Simulation summary

When NiPd2Zn3 in P-3m1, #164 is calculated with DFT (r2SCAN), the main component V_zz of the EFG tensor at Ni is 0.14 ×10²¹ V/m², the quadrupole asymmetry parameter for nickel is 0.00, the modulus of the nickel nuclear quadrupole coupling e²Qq/h is 0.559 MHz and the highest Ni NQR frequency is 0.279 MHz. When K3Ti2NbO8 in P-3m1 is calculated with DFT (r2SCAN), the atomic volume is 15.5 Å³ per atom.